methylated a-SiO2 (SiOCH model) with 2.8 Si-CH3 and 1.4 OH per nm², reaction [C4H11O3Si]* + Ru(tmm)(CO)3 → [C4H11O3Si]Ru(tmm)(CO)2* + CO (Ru(tmm)(CO)3 = tricarbonyl(trimethylenemethane)ruthenium) at a full inhibitor layer of butyltrihydroxysilane (bound by Si(nBu)(OH)3 → SiC4H11O3* + H*; 2.8 per nm²), less one molecule per cell,, 1.45 nm² periodic slab model | r2SCAN+rVV10 (remark: not checked against measurements; an unconfirmed saddle; one patch of a glass that a learned potential made; the slab may have a lower form) | apparent activation energy relative to the separated reactants 1.22 eV | transition-state energy relative to the adsorbed state 2.03 eV